Task: estimate the r2SCAN-D4//ωB97X-D3(BJ) result for the product complex for the gas-phase ligand-exchange reaction WCl₅ + Si₂H₆ → WHCl₄ + SiH₃SiH₂Cl (doublet) (remark: not checked against measurements; strong spin-orbit coupling is left out).
Answer: H − H(separated reactants) at 298 K -10.4 kJ/mol

Q: What does DFT (LDA) give for HfO₂:(Y,Nb) in the polar Pca2₁ phase, on 3.12% and 3.12% of cation sites respectively (stress-free, one quasi-random Hf30YNbO64 cell, uniform polarization reversal with oxygen crossing the cation planes, through Pbcm) (remark: the same calculation in r2SCAN+rVV10 missed its lab check; real films switch at far lower fields)?
A: The Ec,int from the path's maximum slope, forward direction is 19.5 MV/cm and the ideal coercive field from the steepest point of the switching energy profile, backward is 21.3 MV/cm.

Q: What does ωB97M-V//ωB97X-D3(BJ) give for gaseous Ru(dmae) (name: (2-dimethylaminoethoxo)ruthenium) (remark: not checked against measurements; a ground state's spin is unsure)?
A: The vertical IP is 5.75 eV, the adiabatic ionisation energy is 5.70 eV and the AEA is 0.40 eV.

Task: estimate the DD-PBE0 on HSE06 geometries result for Fe_Ti in anatase titanium dioxide (charge 0, spin 2, about D2d symmetry, nucleus: O with 3 Ti at 1.88 to 2.01 Å, 4.27 Å from the atom with the most spin, mean of 4 alike).
Answer: ¹⁷O isotropic hyperfine coupling constant -0.08 MHz, anisotropic ¹⁷O hyperfine coupling constant b (A∥ = a + 2b) -0.26 MHz, ¹⁷O quadrupolar coupling constant CQ -1.18 MHz and spin density integrated over the atom's Voronoi cell 0.003 electrons

Q: What does DFT-PBEsol give for interstitial As in Si2N2O (space group Cmc21) (in the lowest form on its migration path) (remark: a rival form or path lies close; not checked against measurements)?
A: The V_rel (q = -1, EF = VBM) is 11.5 Å^3 and the ΔV_rel (q = -1, EF = EC) is 1.2 Å^3.

Task: estimate the optB88-vdW//rev-vdW-DF2 result for the PF₂O adsorbate on Mo(110) (remark: the same calculation in rev-vdW-DF2 missed its lab check).
Answer: reaction energy of formation from gaseous H₂O, PH₃, HF and H₂ -3.83 eV

Q: What does HSE06 on r2SCAN+rVV10 geometries give for a slab model of the orthorhombic Pca21 HfO₂ (101) surface (free-standing, 8 cation layers) (polar axis c, at +1.5% biaxial strain, bare) (remark: not checked against measurements)?
A: The energy of the equally strained parent crystal relative to the unstrained bulk monoclinic (P21/c) phase is 88.0 meV per cation.

Task: estimate the LC-ωPBE-D3(BJ)/SMD//B3LYP-D4 result for Si-Ge hydrolysis aided by F⁻ (aqueous, SiGe modeled as the cluster Si(GeH₃)(OH)₂-GeH₃) (3 further explicit waters, etchant at 1 mol/L, direct path with no adduct) (remark: this method missed its lab check).
Answer: ΔG(separated reactants → reactant complex) at 25 °C 18.5 kJ/mol, Gibbs free energy ΔG of transition state 1 (where Si–O forms, Si–Ge breaks and H is transferred) relative to the reactants at infinite separation at 25 °C 78.7 kJ/mol, relative free energy of the post-cleavage intermediate carrying a new group on its center (25 °C, sum of isolated reactants set to zero) 48.5 kJ/mol, Gibbs energy ΔG of transition state 2 (transfer of hydrogen) relative to the infinitely separated reactants at 25 °C 45.6 kJ/mol and relative Gibbs energy of the post-reaction complex (25 °C, separated reactants as zero) -77.9 kJ/mol

Q: What does DFT-HSE06 give for the V_Ga–V_P pair in gallium phosphide (charge -3, spin 1/2, about Cs symmetry, nucleus: P with 4 Ga at 2.35 to 2.41 Å, 2.41 Å from the atom with the most spin)?
A: The spin density integrated over the atom's Voronoi cell is 0.059 electrons, the s-projected spin magnetization within the atom's PAW sphere is 0.007 electrons, the local p-channel spin population (PAW-sphere projection) is 0.021 electrons and the d-orbital spin population in the atom's PAW sphere is 0.003 electrons.

Q: What does HSE06 on r2SCAN geometries give for an O atom (bonded to 3 Ga; 3.10 Å from the defect) at interstitial H (charge +1; as a hydroxyl; nearest metals Ga at 2.3 Å, Ga at 2.4 Å, Ga at 2.5 Å, Ga at 2.7 Å and Ga at 3.1 Å) in amorphous Ga2O3 (remark: such values missed their lab check; a learned potential made the glass)?
A: The C_Q(¹⁷O) is 5.08 MHz.

Task: estimate the rev-vdW-DF2 result for PCl₃/NiSi(010), clean surface, Pnma setting (b shortest) (coverage 0.89 per nm², intact) (remark: may include a relaxation of the slab itself; the thin slab distorts; the surface is metastable, as it has a lower form; at best metastable, as a reacted form is lower in r2SCAN+rVV10).
Answer: shortest bond length between an Cl atom of the adsorbate and an Ni atom of the surface 2.26 Å

Task: estimate the one-shot HSE06 on r2SCAN+rVV10 orbitals and geometries result for an unsupported 6-cation-layer HfO₂ (101) slab cleaved from the tetragonal P42/nmc phase (indexed on a 3.6 × 3.6 × 5.2 Å cell, bare, doped with 1 Ca for Hf and 1 O vacancy per 45 Å² cell, dopants in the middle layers) (remark: not checked against measurements; the doped film is only metastable).
Answer: solution energy (taking up rock-salt CaO and giving off monoclinic HfO2) -0.278 eV per Ca